{"compound": "Nb₂MgPb₂O₁₀", "space_group": "P4₂/mnm", "method": "r2SCAN", "mass density [g/cm3]": 6.99, "E_hull (compound itself excluded from the hull) [meV/atom]": 65, "cohesive energy [eV atom⁻¹]": 5.33}
{"compound": "Nb₆In₂P₃S₆", "space_group": "P-62m", "method": "r2SCAN", "mass density [g/cm3]": 5.39, "E_hull (compound itself excluded from the hull) [meV/atom]": 21, "cohesive energy [eV atom⁻¹]": 5.29, "D(EF) [per eV per atom]": 0.18}
{"compound": "low-temperature monoclinic barium bismuthate", "space_group": "P2₁/c", "method": "r2SCAN", "mass density [g/cm3]": 7.90, "E_hull (compound itself excluded from the hull) [meV/atom]": -21, "cohesive energy [eV atom⁻¹]": 4.56, "experimental value": "BaBiO3 (orthorhombic): density 7.88 g/cm³"}
{"compound": "AlSi2B2O5N2(OH)", "space_group": "C2", "method": "r2SCAN", "mass density [g/cm3]": 2.63, "cohesive energy [eV atom⁻¹]": 6.27}
{"compound": "Sn₇Cs₂₄As₂Te₂₂Se", "space_group": "P1", "system": "NSP calculation", "method": "HSEsol", "mass density [g/cm3]": 4.61}
{"compound": "Pt2Zn5Al", "space_group": "P4/mmm", "method": "r2SCAN", "mass density [g/cm3]": 11.04, "E_hull (compound itself excluded from the hull) [meV/atom]": 39, "cohesive energy [eV atom⁻¹]": 3.28, "D(EF) [per eV per atom]": 0.18}
{"compound": "WCu₂O₄", "space_group": "P-1", "method": "r²SCAN+U+rVV10", "mass density [g/cm3]": 7.31, "E_hull (compound itself excluded from the hull) [meV/atom]": 65}
{"compound": "Ga₃W", "space_group": "Immm", "method": "r2SCAN", "mass density [g/cm3]": 10.83, "cohesive energy [eV atom⁻¹]": 3.97, "D(EF) [per eV per atom]": 0.305}
{"compound": "Pd₁₃Te₃", "space_group": "Fd-3m", "method": "r2SCAN", "mass density [g/cm3]": 11.22, "E_hull (compound itself excluded from the hull) [meV/atom]": 9, "cohesive energy [eV atom⁻¹]": 3.97, "D(EF) [per eV per atom]": 0.54}
{"compound": "Ce₂SrO₄", "space_group": "Pnma", "method": "r2SCAN", "mass density [g/cm3]": 6.34, "E_hull (compound itself excluded from the hull) [meV/atom]": 16, "cohesive energy [eV atom⁻¹]": 6.46}
{"compound": "In₂TeSe", "space_group": "P-6m2", "method": "r²SCAN+rVV10", "mass density [g/cm3]": 5.58, "E_hull (compound itself excluded from the hull) [meV/atom]": 19, "cohesive energy [eV atom⁻¹]": 3.15}
{"compound": "TlGaO2", "space_group": "I-42d", "method": "r²SCAN+rVV10", "mass density [g/cm3]": 8.09, "E_hull (compound itself excluded from the hull) [meV/atom]": 29, "cohesive energy [eV atom⁻¹]": 4.35}